Calculated properties

HISS run on H interstitial close to the Ge(001)/GeO2 interface, 5.0 Å from interface 1 in a-GeO2, bonded to 1 O for q = +1 and to 1 O for q = -1 (remark: one site in one model; a metastable level in HSE06; includes a wider rearrangement of the stack; the H stays a proton, with its electrons on the stack's own atoms; not converged with the cell's size; the same calculation in HSE06 missed its lab check) finished: transition level above valence band of Ge (0/-1) = 0.66 eV
DFT-r2SCAN run on oxygen vacancy near the HfO2/Ge(001) interface, 1.2 Å into the amorphous HfO2 from interface 1, the upper (001) face of Ge against HfO2, at a site bonded to 1 Ge + 1 Hf (remark: one site in one model; one charge is only metastable; includes a wider rearrangement of the stack; the defect moves or rebonds away from this site; not converged with the cell's size; a lower structure may be missing; the same calculation in HSE06 missed its lab check) finished: transition level above valence band of Ge (+2/+1) = 2.86 eV, transition level above valence band of Ge (+2/0) = 1.34 eV
DFT-r2SCAN run on O interstitial close to the Ge(001)/Al2O3 interface, 0.5 Å into the Ge from interface 2, the lower (001) face of Ge against Al2O3, bonded to 3 Ge at charge 0, bonded to 1 Al + 2 Ge at charge -2 (remark: one site in one model; one charge is only metastable; includes a wider rearrangement of the stack; the defect moves or rebonds away from this site; not converged with the cell's size; the same calculation in HSE06 missed its lab check) finished: transition level above valence band of Ge (0/-1) = 0.55 eV
HISS run on interstitial H near the interface of pseudomorphic Ge on Si(001), 0.0 Å into the Si from interface 1, bonded to 1 Ge + 1 Si at charge +1, bonded to 1 Si at charge -1 (remark: one site in one model; one charge is only metastable; the same calculation in HSE06 missed its lab check) finished: transition level above valence band of Ge (0/-1) = -0.12 eV